First-principles data

Within r²SCAN+rVV10, the reaction N-H* + Hf(NEtMe)4 → N-Hf(NEtMe)3* + HNEtMe (Hf(NEtMe)4 = tetrakis(ethylmethylamido)hafnium) at a full inhibitor layer of acetic acid (bound by AcOH + NH2* → C2H3O2* + NH3; 4.3 per nm²) on amorphous Si<sub>3</sub>N<sub>4</sub> with 4.3×10¹⁴ cm⁻² NH<sub>2</sub> and 4.3×10¹⁴ cm⁻² NH (lateral cell area: 1.16 nm²) (remark: one patch of a glass that a learned potential made; the slab has a lower form) is found to have a Bader charge of the reacting H atom at the transition state of 0.46 e and a Bader charge of the reacting Hf atom at the transition state of 2.40 e.
The reaction O-H* + APTES → O-Si(OEt)2(C3H8N)* + EtOH (APTES = (3-aminopropyl)triethoxysilane) on model SiOCH: methylated a-SiO<sub>2</sub>, 2.8 Si-CH<sub>3</sub> nm⁻², 1.4 OH nm⁻² (lateral cell area: 1.45 nm²) was studied in r²SCAN+rVV10 (remark: one patch of a glass that a learned potential made; the slab may have a lower form), where its Bader charge of the reacting H atom at the transition state equals 0.64 e and its Bader charge of the reacting Si atom at the transition state equals 3.20 e.
Within r²SCAN+rVV10, the reaction O-H* + TaCl5 → O-TaCl4* + HCl (first ligand exchange) on hydroxylated monoclinic HfO2(001), with 7.6 bridging OH per nm² (1.06 nm² cell) is found to have a Bader charge of the reacting H atom at the transition state of 0.52 e, a Bader charge of the reacting Ta atom at the transition state of 2.75 e and a Bader charge of the reacting Cl atom at the transition state of -0.54 e.
The reaction [C4H9O3P]H* + Ru(EtCp)2 → [C4H9O3P]Ru(EtCp)* + EtCpH (Ru(EtCp)2 = bis(ethylcyclopentadienyl)ruthenium) at a full inhibitor layer of butylphosphonic acid (bound by BuPO3H2 + OH* → PC4H10O3* + H2O; 5.4 per nm²) on amorphous Al2O3 with 7.2 OH per nm² (1.11 nm² cell) was studied in r²SCAN+rVV10 (remark: an unconfirmed saddle; one patch of a glass that a learned potential made; the reference layer relaxed to a lower form; the slab has a lower form), where its Bader charge of the reacting H atom at the transition state equals 0.46 e, its Bader charge of the reacting Ru atom at the transition state equals 0.79 e and its Bader charge of the reacting C atom at the transition state equals -0.19 e.
The reaction O-H* + Ru(EtCp)2 → O-Ru(EtCp)* + EtCpH (Ru(EtCp)2 = bis(ethylcyclopentadienyl)ruthenium) at a full inhibitor layer of 3-hexyne (bound by hexyne + H* → C6H11*; 2.7 per nm²), less one molecule per cell, on a-TiO<sub>2</sub> with an OH site density of 4.1 sites/nm² (lateral cell area: 1.46 nm²) was studied in r²SCAN+rVV10 (remark: an unconfirmed saddle; one patch of a glass that a learned potential made), where its Bader charge of the reacting H atom at the transition state equals 0.46 e, its Bader charge of the reacting Ru atom at the transition state equals 0.79 e and its Bader charge of the reacting C atom at the transition state equals -0.21 e.